Relaxed structures from a DFT study of interstitial Ti in Al7BN8 (Cm)

They can include metastable forms and reference structures, such as a clean host or a free molecule. Learned potentials proposed many of the starting structures, and made any amorphous part.

A periodic cell (Al42B6N48Ti, charge -1, atomic moments summing to 0.6 μB), relaxed in r2SCAN with forces of up to 0.73 eV/Å left:
97
Lattice="9.7657 0 0.0055 4.8829 -9.1373 0.0027 -0.0177 0 -10.5579" pbc="T T T"
N 8.017 -3.046 -10.501
Al 2.509 -4.618 -9.736
N 5.482 -4.58 -9.662
N 10.443 -4.592 -9.728
Al 2.509 -1.475 -9.736
N 5.482 -1.509 -9.662
N 10.443 -1.5 -9.729
N 5.501 -7.654 -9.63
Al 7.386 -7.644 -9.642
N 10.384 -7.574 -9.628
Al 12.27 -7.585 -9.64
Al 7.383 -4.565 -9.619
Al 7.382 -1.528 -9.619
N 8.236 -4.825 -7.992
Al 4.764 -4.711 -7.965
Al 4.761 -1.376 -7.965
N 8.234 -1.269 -7.993
Al 4.946 -7.613 -7.855
Al 9.829 -7.616 -7.852
N 2.873 -4.803 -7.861
Al 10.09 -4.662 -7.916
Al 10.09 -1.43 -7.915
N 2.872 -1.289 -7.861
N 7.925 -7.773 -7.794
N 12.809 -7.458 -7.79
N 4.68 -3.043 -7.162
B 6.099 -3.043 -7.114
N 5.748 -9.058 -6.972
B 7.329 -9.082 -7.024
Al 12.293 -9.107 -7.003
N 10.633 -6.171 -6.97
N 5.55 -6.072 -7.028
Al 7.411 -6.125 -7.006
B 12.213 -6.149 -7.021
Al 2.665 -3.047 -6.982
Ti 7.95 -3.046 -7.01
N 10.42 -3.046 -6.985
N 5.548 -0.017 -7.027
N 7.926 -9.126 -5.393
N 12.809 -6.104 -5.392
Al 4.925 -6.082 -5.288
N 8.029 -6.074 -5.258
Al 4.925 -0.01 -5.287
N 8.028 -0.018 -5.257
Al 5.027 -9.125 -5.25
Al 9.911 -6.104 -5.247
N 3.048 -3.046 -5.155
Al 4.962 -3.045 -5.242
Al 10 -3.046 -5.132
N 8.174 -3.048 -4.942
N 10.416 -7.653 -4.364
N 5.533 -7.575 -4.367
Al 7.413 -7.583 -4.379
Al 12.296 -7.647 -4.375
N 5.518 -4.581 -4.354
N 5.517 -1.51 -4.352
Al 2.55 -4.588 -4.329
Al 7.418 -4.591 -4.304
N 10.473 -4.626 -4.31
Al 2.55 -1.505 -4.328
Al 7.417 -1.503 -4.306
N 10.473 -1.466 -4.31
Al 4.986 -7.617 -2.598
Al 9.869 -7.61 -2.596
Al 4.994 -4.557 -2.569
Al 9.864 -4.599 -2.569
Al 4.993 -1.533 -2.568
Al 9.864 -1.492 -2.568
N 12.841 -7.731 -2.541
N 7.959 -7.5 -2.544
N 7.947 -4.735 -2.465
N 3.086 -4.451 -2.49
N 3.084 -1.643 -2.49
N 7.948 -1.358 -2.465
N 10.62 -9.128 -1.751
N 5.738 -6.098 -1.754
N 10.616 -3.045 -1.755
N 5.571 -9.115 -1.715
Al 7.411 -9.119 -1.713
B 7.379 -6.091 -1.708
N 10.455 -6.113 -1.713
Al 12.294 -6.111 -1.711
B 2.501 -3.047 -1.728
N 5.591 -3.045 -1.715
Al 7.429 -3.046 -1.686
B 7.378 -0.003 -1.708
N 12.754 -9.119 -0.145
N 7.871 -6.111 -0.148
N 3.044 -3.047 -0.138
N 8.065 -9.107 -0.001
Al 9.934 -9.103 -0.012
Al 5.052 -6.125 -0.015
Al 9.767 -6.09 -0.007
N 12.949 -6.123 0.001
Al 4.932 -3.045 0.001
Al 9.913 -3.046 0.005
Al 0.001 -0.002 -0.011

A periodic cell (Al42B6N48Ti, charge +4), relaxed in HSE06:
97
Lattice="9.7657 0 0.0055 4.8829 -9.1373 0.0027 -0.0177 0 -10.5579" pbc="T T T"
Al 9.859 -9.077 -10.55
Al 9.73 -6.056 -10.544
Al 9.719 -0.004 -10.537
N 8.082 -3.043 -10.395
Al 2.601 -4.524 -9.85
Al 7.25 -4.653 -9.795
Al 2.581 -1.53 -9.847
N 5.421 -4.536 -9.671
N 5.399 -1.529 -9.664
Al 7.232 -1.486 -9.702
N 5.457 -7.649 -9.601
Al 7.338 -7.649 -9.635
Al 12.217 -7.564 -9.616
N 10.334 -7.545 -9.593
N 10.419 -4.52 -9.625
N 10.384 -1.528 -9.616
Ti 8.889 -3.169 -8.404
N 7.98 -4.634 -8.019
N 2.989 -4.515 -8.003
N 2.95 -1.557 -7.998
Al 4.895 -4.544 -7.891
Al 4.838 -1.491 -7.897
Al 9.79 -7.666 -7.835
Al 4.923 -7.536 -7.84
Al 10.878 -4.797 -7.848
N 7.733 -1.759 -7.755
Al 1.068 -1.321 -7.85
N 7.892 -7.692 -7.719
N 12.788 -7.566 -7.708
N 10.438 -3.063 -7.091
N 5.505 -6.014 -7.001
Al 7.351 -6.029 -6.974
Al 2.662 -3.042 -6.982
N 5.576 -2.997 -6.957
N 5.49 -0.042 -6.997
N 5.778 -8.934 -6.895
N 10.687 -6.302 -6.883
Al 7.335 -0.069 -6.942
B 7.27 -8.659 -6.723
B 12.163 -6.586 -6.7
B 7.035 -2.734 -6.747
N 7.856 -9.032 -5.38
N 12.749 -6.176 -5.371
N 7.766 -2.989 -5.426
Al 4.886 -6.085 -5.258
N 7.971 -6.034 -5.255
Al 9.712 -3.023 -5.327
Al 4.945 -9.096 -5.206
Al 9.759 -9.11 -5.25
Al 9.83 -6.098 -5.206
N 3.087 -3.031 -5.248
Al 4.944 -3.031 -5.17
N 7.967 -0.014 -5.231
Al 2.455 -4.549 -4.381
N 10.339 -4.519 -4.419
Al 2.455 -1.513 -4.382
N 10.342 -1.535 -4.414
Al 12.227 -7.688 -4.276
N 5.473 -7.571 -4.322
N 10.355 -7.624 -4.315
Al 7.344 -7.504 -4.302
N 5.461 -4.583 -4.345
Al 7.326 -4.567 -4.336
N 5.462 -1.473 -4.337
Al 7.33 -1.46 -4.283
Al 4.957 -4.558 -2.567
Al 9.822 -4.579 -2.624
N 3.033 -4.442 -2.568
N 3.029 -1.624 -2.571
Al 4.948 -1.508 -2.561
Al 9.831 -1.481 -2.617
N 12.789 -7.765 -2.476
Al 4.939 -7.621 -2.547
Al 9.82 -7.581 -2.544
N 7.906 -7.45 -2.508
N 7.916 -4.672 -2.504
N 7.921 -1.379 -2.469
B 2.486 -3.032 -1.854
N 10.607 -3.031 -1.855
Al 7.366 -9.108 -1.731
N 10.59 -9.113 -1.718
B 12.203 -9.107 -1.7
N 5.704 -6.09 -1.727
B 7.327 -6.121 -1.725
N 10.414 -6.054 -1.7
Al 12.25 -6.093 -1.721
N 5.584 -3.032 -1.724
Al 7.418 -3.033 -1.687
N 0.645 -0.006 -1.697
N 2.992 -3.027 -0.316
N 7.851 -6.128 -0.166
N 12.72 -9.121 -0.077
Al 4.88 -3.031 -0.059
Al 10.068 -3.022 -0.131
N 8.013 -9.094 -0.005
Al 4.987 -6.127 0.002
N 12.89 -6.116 0.008

A periodic cell (Al42B6N48Ti, charge +3, net moment 1 μB), relaxed in HSE06:
97
Lattice="9.7657 0 0.0055 4.8829 -9.1373 0.0027 -0.0177 0 -10.5579" pbc="T T T"
Al 4.897 -9.056 -10.543
N 8.092 -9.133 -10.489
Al 9.952 -9.1 -10.507
Al 9.78 -6.089 -10.541
N 3.208 -6.012 -10.491
Al 5.069 -6.046 -10.51
N 8.055 -3.004 -10.519
Al 9.939 -3.004 -10.54
Al 2.47 -4.553 -9.658
Al 7.523 -4.556 -9.694
Al 2.471 -1.454 -9.658
Al 7.522 -1.452 -9.695
N 5.524 -7.571 -9.585
Al 7.411 -7.639 -9.603
N 10.409 -7.574 -9.583
Al 12.295 -7.506 -9.601
N 10.387 -4.57 -9.649
N 10.388 -1.438 -9.649
N 5.548 -4.304 -9.47
N 5.548 -1.704 -9.471
B 5.846 -3.004 -8.674
N 8.071 -4.696 -7.913
Al 9.972 -4.618 -7.859
Al 9.972 -1.39 -7.859
N 8.071 -1.311 -7.914
N 7.935 -7.771 -7.754
Al 4.963 -7.571 -7.811
Al 9.845 -7.575 -7.81
N 12.818 -7.374 -7.75
Al 4.733 -4.706 -7.753
N 2.908 -4.645 -7.78
N 2.909 -1.361 -7.78
Al 4.734 -1.303 -7.752
N 5.508 -3.005 -7.195
Ti 7.67 -3.003 -7.086
N 10.262 -3.004 -6.963
B 7.321 -9.053 -6.935
N 10.443 -9.081 -6.946
N 5.735 -9.049 -6.944
Al 12.286 -8.985 -6.935
Al 7.403 -6.159 -6.938
N 5.56 -6.064 -6.948
N 10.618 -6.097 -6.943
B 12.204 -6.093 -6.931
Al 2.407 -3.003 -6.939
N 7.887 -9.094 -5.377
N 12.77 -6.051 -5.374
N 3.117 -3.004 -5.252
Al 5.024 -9.085 -5.198
Al 9.782 -9.07 -5.218
N 12.913 -9.089 -5.217
Al 4.899 -6.075 -5.221
N 8.03 -6.056 -5.219
Al 9.907 -6.061 -5.195
Al 4.982 -3.004 -5.227
N 7.915 -3.004 -5.132
Al 9.816 -3.004 -5.137
N 5.511 -4.54 -4.365
N 5.512 -1.467 -4.365
N 10.408 -7.602 -4.3
Al 12.288 -7.596 -4.312
N 5.525 -7.544 -4.303
Al 7.405 -7.549 -4.315
Al 7.397 -4.603 -4.266
Al 2.519 -4.509 -4.335
N 10.417 -4.525 -4.308
Al 2.519 -1.498 -4.335
N 10.417 -1.483 -4.308
Al 7.397 -1.405 -4.266
Al 4.981 -4.52 -2.581
Al 4.981 -1.488 -2.581
N 12.84 -7.699 -2.476
Al 4.993 -7.578 -2.532
Al 9.876 -7.567 -2.529
N 7.958 -7.446 -2.479
N 7.955 -4.691 -2.45
Al 9.878 -4.561 -2.533
N 3.071 -4.386 -2.495
N 3.071 -1.621 -2.496
Al 9.878 -1.447 -2.532
N 7.955 -1.316 -2.45
B 2.464 -3.004 -1.751
N 5.601 -9.079 -1.671
Al 7.438 -9.099 -1.671
N 10.63 -9.124 -1.689
B 12.272 -9.079 -1.694
B 7.389 -6.066 -1.696
N 10.483 -6.066 -1.668
N 5.747 -6.021 -1.691
Al 12.321 -6.046 -1.668
N 5.591 -3.003 -1.725
Al 7.436 -3.003 -1.695
N 10.624 -3.004 -1.733
N 12.767 -9.047 -0.117
N 7.884 -6.099 -0.12
N 2.967 -3.004 -0.112
Al 4.793 -3.004 -0.129

A periodic cell (Al42B6N48Ti, charge +2), relaxed in HSE06:
97
Lattice="9.7657 0 0.0055 4.8829 -9.1373 0.0027 -0.0177 0 -10.5579" pbc="T T T"
Al 4.885 -9.067 -10.538
N 8.088 -9.121 -10.49
Al 9.956 -9.114 -10.493
Al 9.769 -6.079 -10.536
N 3.205 -6.024 -10.493
Al 5.073 -6.032 -10.496
N 8.079 -3.004 -10.549
Al 9.948 -3.004 -10.542
Al 2.482 -4.556 -9.659
N 10.405 -4.568 -9.653
Al 7.49 -4.516 -9.666
Al 2.483 -1.451 -9.659
Al 7.49 -1.492 -9.667
N 10.406 -1.44 -9.653
N 5.52 -7.575 -9.586
Al 7.409 -7.627 -9.606
N 10.404 -7.569 -9.584
Al 12.293 -7.519 -9.603
N 5.527 -4.333 -9.483
N 5.526 -1.676 -9.483
B 5.996 -3.004 -8.632
N 8.109 -4.735 -7.918
Al 9.986 -4.622 -7.861
Al 9.985 -1.386 -7.862
N 8.109 -1.271 -7.919
N 7.933 -7.774 -7.752
Al 4.961 -7.565 -7.812
Al 9.844 -7.58 -7.81
Al 4.741 -4.678 -7.764
N 2.909 -4.648 -7.777
N 2.91 -1.358 -7.776
Al 4.741 -1.331 -7.764
N 12.817 -7.371 -7.748
N 5.476 -3.004 -7.161
Ti 7.639 -3.003 -7.179
N 5.557 -6.053 -6.952
N 10.277 -3.003 -6.97
B 7.324 -9.053 -6.937
N 10.44 -9.091 -6.95
N 5.741 -9.042 -6.942
Al 12.288 -8.987 -6.938
Al 7.405 -6.157 -6.941
N 10.624 -6.103 -6.94
B 12.207 -6.093 -6.933
Al 2.415 -3.003 -6.936
N 7.887 -9.094 -5.371
N 12.771 -6.051 -5.369
Al 5.02 -9.085 -5.199
Al 9.781 -9.076 -5.22
N 12.908 -9.087 -5.215
Al 4.899 -6.069 -5.223
N 8.026 -6.058 -5.218
Al 9.903 -6.06 -5.197
N 3.116 -3.004 -5.244
Al 4.993 -3.004 -5.243
Al 9.788 -3.004 -5.154
N 7.902 -3.004 -5.136
N 5.504 -4.541 -4.358
N 5.504 -1.466 -4.358
N 10.405 -7.602 -4.299
Al 12.285 -7.597 -4.31
N 5.522 -7.543 -4.302
Al 7.403 -7.549 -4.312
Al 7.392 -4.588 -4.278
Al 2.516 -4.506 -4.334
N 10.413 -4.522 -4.313
Al 2.516 -1.502 -4.334
N 10.412 -1.486 -4.313
Al 7.392 -1.419 -4.278
Al 4.98 -4.517 -2.574
Al 4.979 -1.492 -2.575
N 12.836 -7.696 -2.474
Al 4.988 -7.575 -2.528
Al 9.871 -7.57 -2.525
N 7.954 -7.449 -2.477
N 7.949 -4.693 -2.459
Al 9.871 -4.559 -2.537
N 3.069 -4.389 -2.493
N 3.068 -1.619 -2.494
Al 9.871 -1.449 -2.537
N 7.949 -1.314 -2.459
N 5.593 -9.081 -1.671
Al 7.432 -9.098 -1.667
N 10.624 -9.123 -1.686
B 12.268 -9.089 -1.686
B 7.385 -6.056 -1.688
N 10.476 -6.064 -1.669
N 5.742 -6.021 -1.688
Al 12.315 -6.047 -1.664
B 2.466 -3.004 -1.746
N 5.587 -3.003 -1.71
Al 7.435 -3.004 -1.701
N 10.628 -3.004 -1.738
N 12.758 -9.067 -0.113
N 7.875 -6.078 -0.116
N 2.974 -3.004 -0.116
Al 4.807 -3.004 -0.091

A periodic cell (Al42B6N48Ti, charge +1, net moment 1 μB), relaxed in HSE06:
97
Lattice="9.7657 0 0.0055 4.8829 -9.1373 0.0027 -0.0177 0 -10.5579" pbc="T T T"
Al 4.874 -9.078 -10.531
N 8.085 -9.111 -10.493
Al 9.957 -9.117 -10.488
Al 9.758 -6.068 -10.529
Al 5.074 -6.029 -10.49
N 12.968 -6.034 -10.49
Al 9.951 -3.004 -10.542
Al 2.493 -4.559 -9.66
N 10.424 -4.564 -9.662
Al 2.493 -1.448 -9.66
N 10.425 -1.444 -9.663
N 5.514 -7.581 -9.586
Al 7.406 -7.616 -9.603
N 10.398 -7.564 -9.583
Al 12.289 -7.529 -9.6
Al 7.476 -4.494 -9.636
Al 7.476 -1.514 -9.636
N 5.503 -4.348 -9.492
N 5.502 -1.66 -9.492
B 6.032 -3.003 -8.607
N 8.147 -4.827 -7.961
N 8.147 -1.179 -7.963
Al 9.975 -4.633 -7.87
Al 9.975 -1.375 -7.871
Al 4.954 -7.571 -7.81
Al 9.837 -7.575 -7.808
N 2.904 -4.652 -7.777
Al 4.739 -4.671 -7.765
N 2.904 -1.354 -7.776
Al 4.739 -1.337 -7.765
N 7.93 -7.79 -7.749
N 12.813 -7.354 -7.745
N 5.413 -3.003 -7.169
Ti 7.682 -3.003 -7.127
N 10.437 -9.089 -6.951
Al 12.29 -8.988 -6.956
Al 7.407 -6.157 -6.958
N 5.553 -6.055 -6.954
N 10.273 -3.004 -6.973
B 7.325 -9.058 -6.944
N 5.749 -9.04 -6.937
N 10.632 -6.105 -6.935
B 12.208 -6.088 -6.94
Al 2.412 -3.004 -6.941
N 7.893 -9.097 -5.365
N 12.776 -6.049 -5.363
Al 4.994 -3.004 -5.265
Al 5.018 -9.087 -5.205
Al 9.785 -9.077 -5.224
N 12.905 -9.085 -5.217
Al 4.902 -6.068 -5.226
N 8.022 -6.061 -5.22
Al 9.9 -6.059 -5.202
N 3.111 -3.004 -5.242
Al 9.796 -3.004 -5.15
N 7.923 -3.004 -5.078
N 5.503 -4.539 -4.358
N 5.503 -1.469 -4.358
Al 7.403 -7.552 -4.317
N 10.404 -7.6 -4.299
Al 12.285 -7.594 -4.314
N 5.521 -7.545 -4.302
Al 7.393 -4.591 -4.275
Al 2.52 -4.507 -4.333
N 10.418 -4.527 -4.31
Al 2.52 -1.5 -4.333
N 10.418 -1.482 -4.31
Al 7.393 -1.417 -4.274
Al 4.98 -4.515 -2.574
Al 4.98 -1.492 -2.574
N 12.834 -7.692 -2.479
Al 4.985 -7.574 -2.528
Al 9.868 -7.571 -2.525
N 7.952 -7.453 -2.481
N 7.946 -4.7 -2.459
Al 9.869 -4.56 -2.537
N 3.07 -4.391 -2.491
N 3.069 -1.618 -2.492
Al 9.868 -1.449 -2.537
N 7.946 -1.308 -2.459
N 5.588 -9.08 -1.669
Al 7.429 -9.096 -1.664
N 10.619 -9.122 -1.688
B 12.267 -9.092 -1.678
B 7.384 -6.053 -1.681
N 10.471 -6.065 -1.667
N 5.736 -6.023 -1.69
Al 12.312 -6.049 -1.661
B 2.469 -3.004 -1.741
N 5.588 -3.003 -1.709
Al 7.438 -3.004 -1.702
N 10.63 -3.004 -1.743
N 12.747 -9.076 -0.122
N 7.865 -6.07 -0.125
N 2.982 -3.004 -0.123
Al 4.816 -3.004 -0.08
N 8.108 -3.004 -0.006

A periodic cell (Al42B6N48Ti, net moment 2 μB), relaxed in HSE06 with forces of up to 0.27 eV/Å left:
97
Lattice="9.7657 0 0.0055 4.8829 -9.1373 0.0027 -0.0177 0 -10.5579" pbc="T T T"
Al 5.007 -6.119 -10.539
Al 9.761 -6.132 -10.533
N 12.886 -6.109 -10.519
Al 4.851 -3.08 -10.545
N 8.011 -3.066 -10.531
Al 9.872 -3.051 -10.533
N 3.124 -0.028 -10.525
Al 4.996 -0.043 -10.517
Al 9.728 -0.037 -10.542
Al 2.45 -4.532 -9.834
N 5.49 -7.667 -9.668
Al 7.347 -7.671 -9.668
Al 12.248 -7.656 -9.665
N 5.566 -4.584 -9.697
Al 7.416 -4.578 -9.675
N 10.353 -7.632 -9.6
N 10.355 -4.606 -9.623
N 5.46 -1.593 -9.602
Al 7.348 -1.607 -9.622
Al 2.481 -1.507 -9.631
N 10.364 -1.521 -9.613
N 3.378 -3.853 -8.261
N 12.911 -7.959 -7.956
Al 4.994 -7.682 -7.883
Al 9.668 -7.735 -7.863
Al 5.196 -4.513 -7.905
N 7.795 -7.767 -7.804
Al 9.792 -4.605 -7.83
N 7.852 -4.475 -7.79
N 7.916 -1.801 -7.779
Al 4.904 -1.556 -7.831
Al 9.812 -1.567 -7.845
N 2.997 -1.253 -7.762
B 2.896 -4.971 -7.657
B 7.295 -9.128 -7.004
N 5.476 -6.109 -6.981
B 7.348 -3.085 -6.98
N 10.416 -3.082 -6.985
N 5.752 -3.03 -6.958
Al 7.362 -0.231 -6.975
N 0.804 -0.045 -6.985
N 5.523 -0.038 -6.976
N 10.144 -6.202 -6.949
Al 7.374 -6.126 -6.943
Al 2.461 -2.827 -6.94
Ti 12.096 -6.563 -6.766
N 7.872 -3.089 -5.373
N 2.967 -0.007 -5.379
Al 9.758 -3.088 -5.256
Al 4.86 -0.028 -5.253
Al 4.904 -6.118 -5.193
N 7.889 -6.123 -5.175
N 3.118 -3.061 -5.248
Al 5 -3.067 -5.233
Al 0.1 -0.033 -5.244
N 7.974 -0.037 -5.236
Al 9.732 -6.136 -5.149
N 12.818 -6.184 -4.948
N 5.482 -7.655 -4.316
N 10.35 -7.679 -4.306
Al 7.339 -7.637 -4.311
N 5.486 -4.589 -4.321
Al 7.346 -4.608 -4.313
N 10.35 -4.587 -4.331
Al 2.476 -4.547 -4.302
Al 2.484 -1.557 -4.349
N 10.368 -1.582 -4.349
N 5.489 -1.522 -4.34
Al 7.368 -1.547 -4.34
Al 12.237 -7.763 -4.177
Al 4.939 -4.572 -2.553
Al 4.95 -1.56 -2.564
Al 9.829 -1.544 -2.57
Al 4.953 -7.672 -2.543
Al 9.818 -7.642 -2.526
N 7.909 -7.51 -2.481
N 7.917 -4.734 -2.483
Al 9.833 -4.605 -2.545
N 3.021 -4.424 -2.479
N 3.033 -1.654 -2.537
N 7.915 -1.439 -2.51
N 12.802 -7.837 -2.402
N 5.702 -6.12 -1.736
B 7.342 -6.123 -1.709
N 10.437 -6.122 -1.692
Al 12.275 -6.122 -1.701
N 5.542 -3.065 -1.699
Al 7.378 -3.076 -1.687
N 10.579 -3.064 -1.73
B 2.463 -3.036 -1.734
B 7.343 -0.053 -1.666
N 0.66 -0.047 -1.696
Al 2.496 -0.034 -1.686
N 5.7 -0.04 -1.708
N 2.966 -3.004 -0.233
N 7.891 -6.132 -0.126
N 7.843 -0.074 -0.13

A periodic cell (Al42B6N48Ti, charge -1, net moment 1 μB), relaxed in HSE06 with forces of up to 0.24 eV/Å left:
97
Lattice="9.7657 0 0.0055 4.8829 -9.1373 0.0027 -0.0177 0 -10.5579" pbc="T T T"
Al 5.007 -6.132 -10.532
Al 9.751 -6.142 -10.542
Al 4.803 -3.119 -10.499
N 8 -3.072 -10.522
Al 9.868 -3.059 -10.544
N 3.114 -0.061 -10.506
Al 4.987 -0.061 -10.506
Al 9.73 -0.052 -10.532
Al 2.441 -4.586 -9.779
N 5.496 -7.683 -9.662
Al 7.356 -7.692 -9.652
Al 12.252 -7.641 -9.672
N 5.569 -4.616 -9.663
N 10.321 -4.612 -9.655
N 10.354 -7.64 -9.606
Al 7.418 -4.587 -9.648
Al 2.495 -1.577 -9.6
N 5.448 -1.608 -9.598
Al 7.333 -1.614 -9.613
N 10.366 -1.538 -9.609
N 3.434 -3.594 -8.383
N 12.904 -7.918 -7.948
Al 4.996 -7.681 -7.88
Al 9.706 -7.741 -7.852
Al 5.112 -4.54 -7.87
N 7.823 -7.746 -7.793
B 2.942 -4.782 -7.758
Al 9.846 -4.603 -7.841
N 7.893 -4.471 -7.774
N 7.912 -1.785 -7.772
Al 4.858 -1.616 -7.83
Al 9.813 -1.561 -7.84
N 2.965 -1.208 -7.723
B 7.293 -9.106 -6.993
N 10.223 -6.202 -6.952
N 5.5 -6.135 -6.963
B 7.353 -3.094 -6.979
N 10.415 -3.066 -6.976
Al 7.346 -0.2 -6.973
N 5.506 -0.078 -6.98
N 0.795 -0.03 -6.977
Ti 12.193 -6.369 -6.89
Al 7.383 -6.113 -6.94
N 5.766 -3.061 -6.947
Al 2.472 -2.833 -6.925
N 7.845 -9.128 -5.356
N 7.878 -3.091 -5.355
Al 9.759 -3.086 -5.254
Al 4.855 -0.041 -5.254
Al 4.901 -6.117 -5.192
N 7.919 -6.122 -5.175
Al 9.77 -6.145 -5.162
Al 5.005 -3.073 -5.228
N 3.128 -3.027 -5.224
N 7.974 -0.051 -5.234
Al 0.094 -0.027 -5.241
N 12.811 -6.184 -4.983
N 10.344 -7.692 -4.304
N 5.481 -7.649 -4.307
Al 7.342 -7.627 -4.303
N 5.491 -4.596 -4.312
Al 7.354 -4.613 -4.311
N 10.357 -4.589 -4.339
Al 2.486 -4.542 -4.333
Al 7.366 -1.55 -4.334
N 10.363 -1.575 -4.346
Al 2.479 -1.54 -4.339
N 5.49 -1.53 -4.325
Al 12.229 -7.76 -4.219
Al 9.829 -4.614 -2.555
Al 9.817 -1.548 -2.571
Al 4.942 -7.677 -2.538
Al 9.816 -7.657 -2.526
N 7.905 -7.522 -2.469
N 7.912 -4.741 -2.478
Al 4.93 -4.58 -2.546
N 3.013 -4.436 -2.511
N 3.027 -1.652 -2.534
Al 4.941 -1.577 -2.549
N 7.905 -1.45 -2.501
N 12.789 -7.846 -2.429
N 10.559 -3.071 -1.75
N 5.702 -6.13 -1.73
B 7.338 -6.135 -1.699
N 10.43 -6.132 -1.703
Al 12.269 -6.126 -1.726
B 2.45 -3.058 -1.748
N 5.523 -3.081 -1.669
Al 7.361 -3.087 -1.672
N 0.651 -0.053 -1.692
N 5.693 -0.051 -1.7
B 7.336 -0.059 -1.669
Al 2.49 -0.048 -1.668
N 2.927 -3.051 -0.277
N 7.883 -6.148 -0.122
N 7.841 -0.077 -0.126
N 12.913 -6.128 -0.011

A periodic cell (Al42B6N48Ti, charge -2), relaxed in HSE06 with forces of up to 0.17 eV/Å left:
97
Lattice="9.7657 0 0.0055 4.8829 -9.1373 0.0027 -0.0177 0 -10.5579" pbc="T T T"
Al 9.744 -6.152 -10.546
Al 5.003 -6.141 -10.515
N 7.998 -3.083 -10.514
Al 9.872 -3.068 -10.547
N 3.106 -0.107 -10.476
Al 4.976 -0.077 -10.5
Al 9.745 -0.072 -10.517
Al 4.766 -3.14 -10.444
Al 2.44 -4.595 -9.802
Al 12.254 -7.656 -9.692
N 10.316 -4.626 -9.675
N 5.497 -7.696 -9.649
Al 7.361 -7.721 -9.631
N 10.356 -7.65 -9.616
N 5.567 -4.639 -9.637
Al 7.415 -4.595 -9.621
N 5.455 -1.607 -9.598
Al 7.327 -1.621 -9.61
N 10.374 -1.56 -9.598
Al 2.523 -1.677 -9.529
N 3.412 -3.367 -8.526
N 12.889 -7.88 -7.955
Al 4.992 -7.667 -7.868
N 7.847 -7.73 -7.782
Al 9.733 -7.745 -7.846
B 2.986 -4.64 -7.842
Al 5.019 -4.613 -7.845
Al 9.925 -4.593 -7.838
N 7.93 -4.463 -7.764
N 7.901 -1.769 -7.773
Al 4.817 -1.66 -7.836
Al 9.807 -1.544 -7.832
N 2.945 -1.163 -7.658
B 7.292 -9.078 -6.967
N 10.276 -6.206 -6.962
Ti 12.281 -6.219 -6.967
N 5.755 -3.101 -6.958
B 7.345 -3.108 -6.996
N 10.388 -3.03 -6.958
Al 7.335 -0.174 -6.981
N 5.497 -0.102 -6.981
N 0.782 -0.008 -6.964
N 5.554 -6.168 -6.926
Al 7.41 -6.099 -6.933
Al 2.455 -2.854 -6.937
N 7.842 -9.103 -5.325
N 7.868 -3.087 -5.342
Al 9.746 -3.075 -5.251
Al 4.851 -0.045 -5.257
Al 4.922 -6.119 -5.185
N 7.946 -6.117 -5.162
Al 9.799 -6.147 -5.182
Al 5.002 -3.08 -5.239
N 3.125 -3.008 -5.219
Al 0.09 -0.018 -5.235
N 7.972 -0.049 -5.238
N 12.822 -6.163 -5.031
Al 2.488 -4.53 -4.354
N 10.352 -7.693 -4.307
Al 12.235 -7.741 -4.253
N 5.482 -7.647 -4.286
Al 7.347 -7.615 -4.284
N 5.495 -4.596 -4.3
Al 7.359 -4.611 -4.305
N 10.36 -4.585 -4.346
N 10.356 -1.565 -4.34
Al 2.474 -1.527 -4.344
N 5.485 -1.535 -4.321
Al 7.357 -1.546 -4.337
Al 9.821 -4.622 -2.564
Al 9.807 -1.551 -2.57
N 12.785 -7.85 -2.452
Al 4.939 -7.683 -2.524
Al 9.816 -7.668 -2.531
N 7.907 -4.748 -2.469
Al 4.927 -4.584 -2.534
N 3.008 -4.455 -2.541
N 3.021 -1.656 -2.544
Al 4.934 -1.594 -2.541
N 7.894 -1.456 -2.5
N 7.904 -7.535 -2.449
B 2.442 -3.073 -1.778
N 10.541 -3.079 -1.769
N 5.699 -6.138 -1.717
B 7.336 -6.148 -1.679
N 10.423 -6.14 -1.712
Al 12.263 -6.134 -1.745
Al 7.348 -3.096 -1.657
N 0.649 -0.062 -1.683
N 5.689 -0.059 -1.699
B 7.334 -0.07 -1.676
N 5.511 -3.091 -1.643
Al 2.49 -0.073 -1.643
N 2.908 -3.079 -0.341
N 7.877 -6.165 -0.111
N 7.852 -0.088 -0.135
N 12.908 -6.148 -0.038
